We ran DFT-r2SCAN on tetragonal As1 Si2 Zr5 (I4/mcm, #140) and found that its formation energy is -0.96 eV/atom.
When trigonal Ca1 Np1 O6 Tc1 (P-31c, #163) is calculated with DFT-r2SCAN, the formation energy is -2.70 eV/atom.